Simulation summary

The (11-20) surface of trigonal InBPAs (P3m1, trigonal) (3.7 Å film) was studied in revPBE (remark: doubtful: it includes the strain energy of another functional's geometry), where its surface energy γ equals 0.16 J/m².